Simulation summary

amorphous InGaZnO4 cooled from the melt at 270 K/ps, Zn atom (bonded to 4 O and 1 H; to 4 O without the defect; 2.02 Å from the defect) at interstitial H (charge -1; as H on metal; nearest metals Zn at 1.6 Å, Zn at 2.0 Å, In at 2.7 Å, Ga at 2.8 Å and Zn at 3.1 Å) by LAK on r2SCAN geometries (remark: such values missed their lab check; a learned potential made the glass; usually not the lowest form at this charge; includes a lasting rearrangement of the glass) → C_Q (e²qQ/h) of ⁶⁷Zn -31.8 MHz